Within Stillinger-Weber (force field), ordered ZnS0.8Te0.2 [P3m1, #156] (-3% [1-100] uniaxial strain, lateral dimensions fixed) is found to have an E(ε) − E(0) of 11.49 meV/atom and a tension-positive uniaxial stress of -5.619 GPa.
Within GW (G0W0 from PBEsol), ordered Na0.5Li0.5Br [P4/mmm, #123] is found to have a calculated band-gap energy of 6.79 eV.
Within PET-OMat-S (machine-learned potential), MgPtNiZn [I-4m2] is found to have a softest optical mode frequency at q = 0 (negative if unstable) of 133.4 cm⁻¹.
Ba3NAs [P6_3/mmc, #194] was studied in PBEsol (remark: doubtful), where its static relative permittivity equals 57.8.
Y2Ir2Cu [Immm, #71] was studied in r2SCAN, where its ρ(300 K) equals 34.9 μΩ cm.
Ba3SrSbBr5 [Imm2, #44] was studied in r2SCAN, where its calculated band-gap energy equals 1.75 eV.
RbMgAuTe2 [Cmme, #67] was studied in HSE06, where its calculated band-gap energy equals 2.83 eV.
TeN2 [Fd-3m, #227] (with the lattice vectors of WN2) was studied in PET-OMAD-S (machine-learned potential) (remark: without LO-TO splitting), where its highest-frequency Γ mode without LO–TO splitting equals 1250 cm⁻¹.
Within N12-SX, BaAg2SiSe4 [I-42m] is found to have a calculated min. direct gap of 1.974 eV.
Ge6SiC [R3m, #160] was studied in r2SCAN, where its a-axis length equals 3.821 Å, its unit cell dimension c equals 37.41 Å, its ρ equals 5.011 g/cc, its average nearest-neighbor distance ⟨d_NN⟩ equals 2.246 Å, its minimum first-shell coordination distance d_min of Si equals 1.889 Å and its maximum first-shell bond length around silicon equals 1.889 Å.
Within HSE12s, rock-salt ScSe [Fm-3m] (+2% biaxial strain in the (001) plane) is found to have an electronic DOS in a window of about ±0.2 eV centered on the Fermi energy of 0.507 states/eV per atom, an avg. Fermi velocity v_F of 7.974 10⁵ m/s, an E(ε) − E(0) of 11.48 meV/atom and an average in-plane stress (tensile positive) of 4.218 GPa.
ordered Sn0.1Si0.3Ge0.6 [Cm, #8] (P = 4 GPa) was studied in GFN1-xTB (tight binding) (remark: without LO-TO splitting), where its highest-frequency Γ mode without LO–TO splitting equals 382 cm⁻¹.